{"formula": "Rh", "sg": "Fm-3m", "case": "free-standing 1.67 nm diameter [110] nanowire, 43 atoms per repeat", "xc": "PBEsol on rescaled r²SCAN geometries", "remark": "this method missed its lab check on elements' work functions", "electron work function [eV]": 5.05}
{"formula": "SiH adsorbed on Ir(100)", "case": "1.19 nm² cell", "xc": "rev-vdW-DF2", "remark": "a forced packing, past saturation", "work function at an adsorbate density of 14.3 nm⁻² [eV]": 3.88}